DFT results

Crystal, Symmetry, Functional, Remark, Fermi surface area summed over both spins [Å⁻²], Mean Fermi velocity [×10⁵ m/s], Density of states at the Fermi level [states/(eV atom)]
ZrIr, Cmcm, RPBE, not checked against measurements, 17.6, 5.90, 0.371
niobium tin carbide MAX phase, P63/mmc, TASK, not checked against measurements, 26.5, 7.61, 0.379
Li, Fm-3m, RPBE, not checked against measurements, 31.7, 8.56, 0.517
PtIn2, Fm-3m, HSE, not checked against measurements, 32.5, 13.8, 0.332
B2 rhodium aluminide, Pm-3m, r²SCAN, not checked against measurements, 17.6, 8.77, 0.218
L12 TaIr3, Pm-3m, HSE, not checked against measurements, 20.1, 9.27, 0.213
AuCu3-type YIn3, Pm-3m, TASK, not checked against measurements, 27.5, 10.6, 0.456
Au2InGa2, P63/mmc, RPBE, not checked against measurements, 25.3, 9.38, 0.409
hexagonal rhenium diboride, -, r²SCAN, not checked against measurements, 27.6, 8.66, 0.200
L21 Cu2ZrAl, -, GGA-PBEsol, not checked against measurements, 25.2, 7.10, 0.325
LuIr3B2, P6/mmm, LAK, not checked against measurements; the lattice has imaginary phonons at 295 K in one or more functionals, 18.5, 6.05, 0.274
NbRh, P2/m, HSE, "not checked against measurements; the lattice has imaginary phonons at 295 K in one or more functionals; this method has a lower state, which isn't used", 38.0, 5.52, 0.778
HfCo2Si2, I4/mmm, TASK, not checked against measurements, 23.9, 5.58, 0.382
Ru2Al3, I4/mmm, HSE, not checked against measurements, 17.8, 7.85, 0.194
YCu2Si2, I4/mmm, r²SCAN, not checked against measurements, 19.1, 8.35, 0.234
PtCd, P4/mmm, r2SCAN with spin–orbit coupling, not checked against measurements, 26.1, 11.4, 0.265